DFT results

With DFT (r2SCAN), we obtain for GaSc2Zn (Fm-3m, #225) a resistivity at 300 K of 23.0 μΩ cm.